First-principles data

We ran r2SCAN+rVV10 on K₃AuPo₂ (No. 167) (remark: without LO-TO splitting) and found that its highest phonon wavenumber at q = 0 (without LO–TO splitting) is 165 cm^-1.